{"formula": "D03-ordered triiron aluminide", "case": "aluminum-site silver, Ag doping level: 12.5%", "xc": "PBEsol", "density of states within about 0.4 eV of the Fermi level [states/eV per atom]": 1.032, "spin polarisation near the Fermi level [%]": -25.82, "net spin moment of the cell [μB]": 47.99, "largest spin moment on one atom [μB]": 2.402}
{"formula": "Ba2MgAg3Zn4", "sg": "P-4m2", "case": "neutral Zn interstitial, 30-atom cell", "xc": "PBEsol", "density of states within about 0.4 eV of the Fermi level [states/eV per atom]": 0.534}
{"formula": "cubic NiBi2", "sg": "Pa-3", "case": "bismuth-site antimony, sublattice concentration 1/16", "xc": "r2SCAN", "density of states within about 0.4 eV of the Fermi level [states/eV per atom]": 0.462}
{"formula": "YFePdSi2", "sg": "I-4m2", "xc": "HSE06", "density of states within about 0.4 eV of the Fermi level [states/eV per atom]": 0.267}
{"formula": "trigonal TaReSi", "sg": "P31m", "case": "neutral rhenium on the silicon site (6-fold site), supercell of 27 atoms", "xc": "vdW-DF3-opt2", "density of states within about 0.4 eV of the Fermi level [states/eV per atom]": 0.545}
{"formula": "TaGeTe4", "case": "sheet", "xc": "PBEsol", "density of states within about 0.4 eV of the Fermi level [states/eV per atom]": 0.355}
{"formula": "rhombohedral Sc4AgCu2Zn", "sg": "R-3m", "case": "copper-site cadmium, sublattice concentration 1/8", "xc": "HSE06", "density of states within about 0.4 eV of the Fermi level [states/eV per atom]": 0.577}
{"formula": "monoclinic Y6As5Bi", "sg": "C2/m", "xc": "r2SCAN", "density of states within about 0.4 eV of the Fermi level [states/eV per atom]": 0.094}
{"formula": "monoclinic Ag4Zn", "sg": "C2/m", "xc": "PBEsol", "density of states within about 0.4 eV of the Fermi level [states/eV per atom]": 0.271}
{"formula": "L12 Fe3Ga", "case": "iron-site platinum, Pt doping level: 8.33%", "xc": "r2SCAN", "density of states within about 0.4 eV of the Fermi level [states/eV per atom]": 0.465, "spin polarisation near the Fermi level [%]": -37.16, "net spin moment of the cell [μB]": 27.83, "largest spin moment on one atom [μB]": 2.720}
{"formula": "hexagonal Y2Co12P7", "sg": "P-6", "case": "yttrium-site scandium (15-fold site), sublattice concentration 1/4", "xc": "r2SCAN", "density of states within about 0.4 eV of the Fermi level [states/eV per atom]": 0.435, "spin polarisation near the Fermi level [%]": 11.28, "largest spin moment on one atom [μB]": 1.442}
{"formula": "Fe2Si", "sg": "P-3m1", "case": "Os substituting for Fe (next to 8 Fe), 1 in 24", "xc": "r2SCAN", "remark": "doubtful", "density of states within about 0.4 eV of the Fermi level [states/eV per atom]": 0.598, "spin polarisation near the Fermi level [%]": -29.62, "net spin moment of the cell [μB]": 38.78, "largest spin moment on one atom [μB]": 2.817}
{"formula": "cubic Ti4Co7Ge6", "sg": "Im-3m", "case": "germanium-site gallium, sublattice concentration 1/12", "xc": "HSE06", "density of states within about 0.4 eV of the Fermi level [states/eV per atom]": 0.545}
{"formula": "monoclinic Ca3Mg2NbO6", "sg": "C2", "xc": "optB86b-vdW", "density of states within about 0.4 eV of the Fermi level [states/eV per atom]": 0.448}
{"formula": "monoclinic Al2In4N4SbP", "sg": "Cm", "xc": "LDA", "density of states within about 0.4 eV of the Fermi level [states/eV per atom]": 0.067}
{"formula": "double perovskite NaLaFeWO6", "xc": "OFR2", "density of states within about 0.4 eV of the Fermi level [states/eV per atom]": 0.165, "spin polarisation near the Fermi level [%]": -99.83, "largest spin moment on one atom [μB]": 3.576}
{"formula": "tetragonal CoPtPdCu", "sg": "P4mm", "case": "cobalt-site iron, sublattice concentration 1/8", "xc": "r2SCAN", "density of states within about 0.4 eV of the Fermi level [states/eV per atom]": 0.638, "spin polarisation near the Fermi level [%]": -48.80, "net spin moment of the cell [μB]": 22.27, "largest spin moment on one atom [μB]": 3.447}
{"formula": "CaHgGe", "sg": "P4/nmm", "xc": "LAK", "density of states within about 0.4 eV of the Fermi level [states/eV per atom]": 0.244}
{"formula": "Ir2PtCuAl8", "sg": "P422", "case": "neutral Pt-on-Ir antisite (next to 8 Al and 2 Cu), 24-atom cell", "xc": "LDA", "density of states within about 0.4 eV of the Fermi level [states/eV per atom]": 0.424}
{"formula": "orthorhombic Ti2VGe6", "sg": "C222", "case": "neutral germanium-site vacancy (next to 5 Ge, 4 Ti and 1 V), supercell of 36 atoms", "xc": "HSE06", "density of states within about 0.4 eV of the Fermi level [states/eV per atom]": 0.380}
{"formula": "cubic Nb6FeRh", "sg": "Pm-3", "xc": "HSE06", "density of states within about 0.4 eV of the Fermi level [states/eV per atom]": 0.493}
{"formula": "MgZrSb2", "sg": "P-3m1", "case": "Ag substituting for Mg, 1 in 9", "xc": "LDA", "density of states within about 0.4 eV of the Fermi level [states/eV per atom]": 0.348}
{"formula": "monoclinic Sc2TaBC", "sg": "C2", "xc": "MS-B86bl", "density of states within about 0.4 eV of the Fermi level [states/eV per atom]": 0.505}
{"formula": "orthorhombic La5Si2Te", "sg": "Fmmm", "case": "neutral tellurium on the silicon site (site 1 of 2), supercell of 32 atoms", "xc": "HSE06", "density of states within about 0.4 eV of the Fermi level [states/eV per atom]": 0.944}
{"formula": "rhombohedral Co3Pt3Cu", "sg": "R3m", "xc": "PBEsol", "density of states within about 0.4 eV of the Fermi level [states/eV per atom]": 1.095, "spin polarisation near the Fermi level [%]": -58.06, "largest spin moment on one atom [μB]": 1.927}
{"formula": "rhombohedral LaScAu4In2", "sg": "R-3m", "xc": "r²SCAN+SOC", "density of states within about 0.4 eV of the Fermi level [states/eV per atom]": 0.423}
{"formula": "tetragonal NbFePd14", "sg": "P4/mmm", "case": "neutral palladium-site vacancy (site 3 of 5), supercell of 32 atoms", "xc": "PBEsol", "density of states within about 0.4 eV of the Fermi level [states/eV per atom]": 1.073, "spin polarisation near the Fermi level [%]": -10.87, "largest spin moment on one atom [μB]": 3.316}
{"formula": "Nb4AlC3 MAX phase", "case": "carbon-site silicon (site 1 of 2), Si doping level: 16.7%", "xc": "MS-PBEl", "density of states within about 0.4 eV of the Fermi level [states/eV per atom]": 0.463}
{"formula": "trigonal Nb3TiC2Ge2", "sg": "P3m1", "case": "titanium-site zirconium, sublattice concentration 1/4", "xc": "SG4", "density of states within about 0.4 eV of the Fermi level [states/eV per atom]": 0.463}
{"formula": "orthorhombic BaIrS2", "sg": "Cmcm", "xc": "HSE06", "density of states within about 0.4 eV of the Fermi level [states/eV per atom]": 0.335}
{"formula": "cubic NbIr7", "sg": "Fm-3m", "case": "neutral iridium-site vacancy (next to 12 Ir), supercell of 32 atoms", "xc": "r²SCAN+SOC", "density of states within about 0.4 eV of the Fermi level [states/eV per atom]": 0.741}
{"formula": "monoclinic Y4ZnPdAu2Al8", "sg": "Cm", "xc": "PBEsol", "density of states within about 0.4 eV of the Fermi level [states/eV per atom]": 0.371, "energy of mixing from Y2PdAuAl4 and Y2ZnAuAl4 in the Amm2 structure [meV/atom]": -3.319}